{"compound": "Ir2Ta", "space_group": "Fd-3m, no. 227", "method": "vdW-DF-cx", "remark": "doubtful: it includes the strain energy of another functional's geometry", "formation enthalpy [eV atom⁻¹]": -0.20}